Calculated properties

## m-ZrO2, W incorporated on the Zr sublattice, charge -1, spin 3/2, about C1 symmetry, nucleus: W with 6 O at 2.03 to 2.23 Å, part of the defect and with the most spin
HSE06 results
remark: transition-metal guests' couplings missed their lab check; the orbital term is left out, and may be large; the isotropic part lacks core polarization; in a test radical the isotropic part was over 25% off the all-electron value
dipolar hyperfine constant T(¹⁸³W) (A∥ = A_iso + 2T): 1.63 MHz

## monoclinic HfO2, W incorporated on the Hf sublattice neighboring a vacant Hf site, charge -1, spin 1/2, about C1 symmetry, nucleus: W with 7 O at 1.75 to 2.30 Å, part of the defect, 3.67 Å from the atom with the most spin
PBEsol on HSE06 geometries results
remark: transition-metal guests' couplings missed their lab check; this charge is never the stable one; the isotropic part lacks core polarization
dipolar hyperfine constant T(¹⁸³W) (A∥ = A_iso + 2T): -0.11 MHz

## ordered Hf0.5Zr0.5O2 in #7, Al incorporated on the Zr sublattice neighboring W incorporated on the Hf sublattice, polar orthorhombic phase, Hf and Zr in alternate (001) planes, charge -1, spin 1, about C1 symmetry, nucleus: W with 7 O at 2.02 to 2.27 Å, part of the defect and with the most spin
HSE06 results
remark: transition-metal guests' couplings missed their lab check; the orbital term is left out, and may be large; the isotropic part lacks core polarization; in a test radical the isotropic part was over 25% off the all-electron value
dipolar hyperfine constant T(¹⁸³W) (A∥ = A_iso + 2T): 8.87 MHz